First-principles data

RPBE//rev-vdW-DF2 run on Mo(321) with adsorbed SiF2 (remark: the same calculation in rev-vdW-DF2 missed its lab check on binding energies) finished: harmonic Gibbs free energy of adsorption at 10 Pa and 200 °C = -1.10 eV, harmonic Gibbs free energy of adsorption at 10 Pa and 300 °C = -0.84 eV, harmonic Gibbs free energy of adsorption at 10 Pa and 400 °C = -0.59 eV
r²SCAN+rVV10//rev-vdW-DF2 run on Al(C2H5)I2 on the Al-terminated (110) surface of Al3Ti (remark: the same calculation in rev-vdW-DF2 missed its lab check on binding energies) finished: harmonic Gibbs free energy of adsorption at 10 Pa and 200 °C = -0.74 eV, harmonic Gibbs free energy of adsorption at 10 Pa and 300 °C = -0.45 eV, harmonic Gibbs free energy of adsorption at 10 Pa and 400 °C = -0.18 eV
rev-vdW-DF2 run on CH3 adsorbate on the silicon-terminated (112) face of tetragonal-phase WSi2 (remark: this method missed its lab check on binding energies) finished: harmonic Gibbs free energy of adsorption at 10 Pa and 200 °C = -1.66 eV, harmonic Gibbs free energy of adsorption at 10 Pa and 300 °C = -1.42 eV, harmonic Gibbs free energy of adsorption at 10 Pa and 400 °C = -1.19 eV
r²SCAN+rVV10//rev-vdW-DF2 run on Si(CH3)3(N(CH3)2) on W(110) (remark: the same calculation in rev-vdW-DF2 missed its lab check on binding energies) finished: harmonic Gibbs free energy of adsorption at 10 Pa and 200 °C = 0.04 eV, harmonic Gibbs free energy of adsorption at 10 Pa and 300 °C = 0.33 eV, harmonic Gibbs free energy of adsorption at 10 Pa and 400 °C = 0.63 eV
optB88-vdW//rev-vdW-DF2 run on Si-terminated hexagonal MoSi2(10-11) with adsorbed SiI3CH3 (remark: the same calculation in rev-vdW-DF2 missed its lab check on binding energies) finished: harmonic Gibbs free energy of adsorption at 10 Pa and 200 °C = 0.53 eV, harmonic Gibbs free energy of adsorption at 10 Pa and 300 °C = 0.80 eV, harmonic Gibbs free energy of adsorption at 10 Pa and 400 °C = 1.07 eV
r²SCAN+rVV10//rev-vdW-DF2 run on CH3CHCO adsorbed on Co(0001) (remark: the same calculation in rev-vdW-DF2 missed its lab check on binding energies) finished: harmonic Gibbs free energy of adsorption at 10 Pa and 200 °C = -0.31 eV, harmonic Gibbs free energy of adsorption at 10 Pa and 300 °C = -0.03 eV, harmonic Gibbs free energy of adsorption at 10 Pa and 400 °C = 0.24 eV
r²SCAN+rVV10//rev-vdW-DF2 run on HCHO adsorbed on Ni/Si-terminated NiSi(111) (remark: the same calculation in rev-vdW-DF2 missed its lab check on binding energies) finished: harmonic Gibbs free energy of adsorption at 10 Pa and 200 °C = -1.19 eV, harmonic Gibbs free energy of adsorption at 10 Pa and 300 °C = -0.93 eV, harmonic Gibbs free energy of adsorption at 10 Pa and 400 °C = -0.67 eV
r²SCAN+rVV10//rev-vdW-DF2 run on Ni(CH2CHCH2)Cp adsorbed on Ni(111) (remark: the same calculation in rev-vdW-DF2 missed its lab check on binding energies) finished: harmonic Gibbs free energy of adsorption at 10 Pa and 200 °C = 0.05 eV, harmonic Gibbs free energy of adsorption at 10 Pa and 300 °C = 0.31 eV, harmonic Gibbs free energy of adsorption at 10 Pa and 400 °C = 0.57 eV
r²SCAN+rVV10//rev-vdW-DF2 run on BH2F adsorbed on Rh(111) (remark: the same calculation in rev-vdW-DF2 missed its lab check on binding energies; some starts fell apart, so it may be short-lived; the slab's lower magnetic state isn't used) finished: harmonic Gibbs free energy of adsorption at 10 Pa and 200 °C = 0.78 eV, harmonic Gibbs free energy of adsorption at 10 Pa and 300 °C = 0.96 eV, harmonic Gibbs free energy of adsorption at 10 Pa and 400 °C = 1.13 eV
optB88-vdW//rev-vdW-DF2 run on SiHI3 on the Si-terminated (111) surface of NiSi2 (remark: the same calculation in rev-vdW-DF2 missed its lab check on binding energies) finished: harmonic Gibbs free energy of adsorption at 10 Pa and 200 °C = 0.53 eV, harmonic Gibbs free energy of adsorption at 10 Pa and 300 °C = 0.79 eV, harmonic Gibbs free energy of adsorption at 10 Pa and 400 °C = 1.06 eV
r²SCAN+rVV10//rev-vdW-DF2 run on Ti(N(CH3)2)3Cp adsorbed on Si-terminated C49-TiSi2(021) (axes a < c < b) (remark: the same calculation in rev-vdW-DF2 missed its lab check on binding energies) finished: harmonic Gibbs free energy of adsorption at 10 Pa and 200 °C = 0.30 eV, harmonic Gibbs free energy of adsorption at 10 Pa and 300 °C = 0.63 eV, harmonic Gibbs free energy of adsorption at 10 Pa and 400 °C = 0.96 eV
RPBE//rev-vdW-DF2 run on Ru(0001) with adsorbed CH2CHCHO (remark: the same calculation in rev-vdW-DF2 missed its lab check on binding energies) finished: harmonic Gibbs free energy of adsorption at 10 Pa and 200 °C = 0.29 eV, harmonic Gibbs free energy of adsorption at 10 Pa and 300 °C = 0.58 eV, harmonic Gibbs free energy of adsorption at 10 Pa and 400 °C = 0.86 eV
optB88-vdW//rev-vdW-DF2 run on adsorbed HF on Al-terminated θ-CuAl2(001) (remark: the same calculation in rev-vdW-DF2 missed its lab check on binding energies; some starts fell apart, so it may be short-lived) finished: harmonic Gibbs free energy of adsorption at 10 Pa and 200 °C = 0.75 eV, harmonic Gibbs free energy of adsorption at 10 Pa and 300 °C = 0.94 eV, harmonic Gibbs free energy of adsorption at 10 Pa and 400 °C = 1.14 eV
RPBE//rev-vdW-DF2 run on F(ads) on IrAl(110), Al/Ir-terminated (remark: the same calculation in rev-vdW-DF2 missed its lab check on binding energies) finished: harmonic Gibbs free energy of adsorption at 10 Pa and 200 °C = -3.13 eV, harmonic Gibbs free energy of adsorption at 10 Pa and 300 °C = -2.93 eV, harmonic Gibbs free energy of adsorption at 10 Pa and 400 °C = -2.73 eV
optB88-vdW//rev-vdW-DF2 run on CH3F on the Al-terminated (100) surface of RuAl (remark: the same calculation in rev-vdW-DF2 missed its lab check on binding energies) finished: harmonic Gibbs free energy of adsorption at 10 Pa and 200 °C = 0.70 eV, harmonic Gibbs free energy of adsorption at 10 Pa and 300 °C = 0.90 eV, harmonic Gibbs free energy of adsorption at 10 Pa and 400 °C = 1.10 eV
optB88-vdW//rev-vdW-DF2 run on IrCp(CO)2 adsorbed on Ir(211) (remark: the same calculation in rev-vdW-DF2 missed its lab check on binding energies; a pose with a barely broken bond is lower; some starts fell apart, so it may be short-lived) finished: harmonic Gibbs free energy of adsorption at 10 Pa and 200 °C = -3.27 eV, harmonic Gibbs free energy of adsorption at 10 Pa and 300 °C = -2.96 eV, harmonic Gibbs free energy of adsorption at 10 Pa and 400 °C = -2.65 eV